Computed values

- B3N2As [P3m1], at 2 GPa: DFT (r2SCAN) density of states within about 0.2 eV of the Fermi energy 0.073 states/eV per atom, direction-averaged Drude plasma frequency 3.026 eV, Drude ħω_p (ab-plane component) 3.308 eV, intraband plasma frequency ωp (E ∥ c) 2.363 eV, ρ × λ (directional average) 34.56 10⁻¹⁶ Ω m², ρλ perpendicular to the c-axis 29.68 10⁻¹⁶ Ω m²